{"formula": "disordered RuO2 layer on Ru(0001), with 3.8 OH per nm² (a model of ruthenium's native oxide) versus amorphous SiO2 with 4.1 OH per nm²", "case": "initial uptake of tricarbonyl(trimethylenemethane)ruthenium with no inhibitor, gas-phase precursor at a pressure of 10 Pa", "xc": "transition-state theory on rev-vdW-DF2//r2SCAN+rVV10 (no better than guessing on published processes)", "remark": "this method missed its lab check on sticking probabilities; first steps on ideal surfaces, not a film's selectivity; one patch of a glass that a learned potential made; the limits are for a further step that takes 1 s or no time; the reference surface relaxed to a lower form; the slab has a lower form; this approach missed its lab check on selectivity; uptake on oxidised Ru may be too low", "lower limit of log10 of the uptake rate on oxidised Ru over that on SiO2 (250 °C)": -1.1, "lower limit of log10 of the uptake rate on oxidised Ru over that on SiO2 (350 °C)": -2.8, "upper limit of log10 of the uptake rate on oxidised Ru over that on SiO2 (250 °C)": 3.6, "upper limit of log10 of the uptake rate on oxidised Ru over that on SiO2 (350 °C)": 5.2}